DFT results

When CrVSe2Te2 in No. 187 (+1.5% equibiaxial strain in (0001)) is calculated with rev-vdW-DF2, the average DOS within approximately ±0.2 eV of the Fermi level is 0.785 states/eV per atom, the spin polarization around the Fermi energy is 26.54 %, the maximum atom-resolved spin moment is 2.252 μ_B, the energy relative to the unstrained structure is 28.96 meV atom⁻¹ and the average of the two in-plane principal stresses (tension taken as positive) is -2.526 GPa.
When ordered AlAs0.5Sb0.5 in No. 160 (-1.5% uniaxial strain parallel to [0001]) is calculated with GGA-PBEsol, the lowest optical-branch frequency at the BZ center (negative for an imaginary mode) is 54.04 1/cm.
We ran PET-OMAD-S+D3(BJ) (machine-learned potential) on Al3Ga3As4P2 in No. 8 and found that its G_Hill is 38.18 GPa, its E_Hill is 98.10 GPa, its polycrystalline Poisson's ratio ν (Hill average) is 0.285, its theoretical Vickers hardness (H_v, empirical model) is 5.765 GPa, its v_L (polycrystal) is 5.473 km/s and its aggregate shear-wave velocity V_S is 3.003 km/s.
When Al5B2P7 in No. 44 is calculated with GFN1-xTB (tight binding), the V/N is 18.6 Å^3/atom.
We ran GGA-PBE on Li3Ga2 in No. 166 and found that its ρλ along the c-axis is 18.66 10⁻¹⁶ Ω m².
We ran GLLB-SC on MgZn2Se3 in No. 44 (+4.5% uniaxial strain parallel to [001]) and found that its hole effective mass (harmonic mean over directions) is 0.384 m_0.
We ran SevenNet-l3i5 (machine-learned potential) on CsCl-type CoFe and found that its v_L (polycrystal) is 3.729 km/s, its aggregate shear-wave velocity V_S is 2.081 km/s and its Debye temperature (elastic) is 305.8 K.
When B2 NiAl in Pm-3m (at 8 GPa) is calculated with PBE+D2, the average DOS within approximately ±0.2 eV of the Fermi level is 0.394 states/eV per atom and the average v_F is 7.580 10⁵ m/s.
We ran SCAN on pyrochlore Sb2Pb2O7 and found that its calculated band-gap energy is 0.00 eV.
We ran LDA on anhydrite (CaSO4) (+0.8% uniaxial strain parallel to [100]) and found that its hole effective mass (harmonic mean over directions) is 3.372 m_0, its energy relative to the unstrained structure is 0.347 meV atom⁻¹ and its uniaxial stress σ (positive in tension) is 1.023 GPa.
When Li2Ta2O3Te3 in No. 146 is calculated with GGA-PBE (remark: doubtful: it includes the strain energy of another functional's geometry), the E_form is -1.20 eV/atom.
When AlV3O6 in R3 (+2.4% uniaxial strain along [0001], other dimensions held) is calculated with GGA-PBE (remark: doubtful), the energy relative to the unstrained structure is 5.394 meV atom⁻¹.
When InGaAlSb3 in No. 44 (+1% equibiaxial strain in (100)) is calculated with GGA-PBEsol, the V/N is 31.2 Å^3/atom.
We ran HSEsol on a 2D sheet of TiSnF8 (in-plane ε_xx = ε_yy = +2%) and found that its electron affinity is 6.46 eV.
When LaScAl2O6 in No. 121 is calculated with PET-OMat-S (machine-learned potential), the V/N is 10.4 Å^3/atom.
We ran revTPSS on Sc2Cd3SnO8 in No. 8 (+2% uniaxial strain parallel to [001]) and found that its hole effective mass (harmonic mean over directions) is 3.661 m_0.
When HfSe2 in No. 164 (same cell size and shape as HfS2) is calculated with PBE+D3(BJ), the mean nearest-neighbour (NN) spacing is 2.632 Å and the mean distance between the selenium site and the 3 closest atoms is 2.632 Å.
When ordered Ga0.25Al0.75N in No. 115 is calculated with GGA-PBEsol (remark: doubtful), the hole effective mass (harmonic mean over directions) is 0.640 m_0.
When ordered Si0.5Sn0.5 in No. 8 (+2% equibiaxial strain in (001)) is calculated with GGA-PBEsol, the average of the two in-plane principal stresses (tension taken as positive) is 1.325 GPa.
When Cs2NaYCl6 in No. 225 is calculated with PET-MAD-S 1.6 (machine-learned potential), the G_Hill is 12.58 GPa, the E_Hill is 31.42 GPa, the elastic stiffness c11 is 43.06 GPa, the elastic stiffness c12 is 9.76 GPa, the elastic stiffness c44 is 10.41 GPa and the polycrystalline Poisson's ratio ν (Hill average) is 0.249.
When Ca3Re2CoO9 in Cmcm is calculated with PBE+U, the V/N is 12.4 Å^3/atom.
When WAl2 in No. 225 is calculated with GGA-PBE, the V/N is 19.0 Å^3/atom.
We ran GGA-PBE on CaF2-type PtIn2 (same cell size and shape as PtSn2) (remark: without LO-TO splitting) and found that its ω_max(Γ) is 120 1/cm.
When Fe6CoNi in P4/mmm (on the lattice of Fe6PtNi) is calculated with GGA-PBE, the calculated band-gap energy is 0.00 eV.